Calculated properties

Pb replacing In (Pb_In) in HInO₂ in P2₁3 (substituted fraction x = 1/8) was studied in DFT (PBEsol) (remark: doubtful: the cell isn't fully relaxed), where its net spin moment of the cell equals 0.531 μB and its largest spin moment on one atom equals 0.100 μB.
Within rVV10, Sb replacing Se (Sb_Se) (site 2 of 4) in InGa₃Se₄ in Pmm2 (substituted fraction x = 1/16) is found to have a substitution energy of 1.8 eV.
Within PBEsol+DMFT, the (001) surface plane of Rh₂Pt₃ in I4/mmm (9.7 Å thick film) is found to have a largest lasting moment of a d shell in the paramagnet of 0.259 μB, a largest instantaneous moment of a d shell of 1.312 μB and a mass enhancement of the quasiparticles of 1.163.
Experimentally, undoped AlP (zincblende, F-43m) has a band gap of 2.43 eV (300 K, indirect). Ir replacing Al (Ir_Al) in zinc-blende aluminum monophosphide in F4̄3m (substituted fraction x = 1/27) was studied in DD-r2SCANH (remark: doubtful), where its calculated widest gap near the Fermi level equals 0.465 eV, its calculated gap between filled and empty levels equals 0.465 eV, its net spin moment of the cell equals 2 μB and its largest spin moment on one atom equals 0.715 μB.
Within OFR2, Zr₆SeS₃ in Amm2 (remark: doubtful: it includes the strain energy of another functional's geometry) is found to have an energy of mixing from Zr3Se2 and Zr3S2 in the I4/mmm structure of 11.13 meV/atom.
P replacing Se (P_Se) (site 3 of 4) in NbSn₄S₆Se₄ in P3m1 (substituted fraction x = 1/12) was studied in r2SCAN meta-GGA, where its density of states within about 0.4 eV of the Fermi level equals 0.257 states/eV per atom.
The (100) surface of MgLaGa2Al in I-4m2 (4.3 Å film) was studied in r2SCAN meta-GGA, where its work function equals 3.5 eV.
Within HSE06 hybrid DFT, Fe replacing vanadium (Fe_V) in TiV₂Si₆ in C222 (substituted fraction x = 1/8) is found to have a density of states within about 0.4 eV of the Fermi level of 0.267 states/eV per atom.
Within DFT (PBEsol), CaZnTeO₅ in C2/c is found to have a hole mass (harmonic mean over directions) of 1.912 m_e.
Within DFT (PBEsol), Li₂Ba₂PSb in P6̄m2 is found to have a bulk modulus of 37 GPa.
Sc3SeS2 in Immm was studied in PET-OMat-S (machine-learned potential), where its volume equals 19 Å³/atom.
Within HSEsol, the (101̄0) surface plane of SrSn₂Se₃ in P3̄m1 (11.1 Å thick film) is found to have a calculated smallest direct gap of 0.972 eV.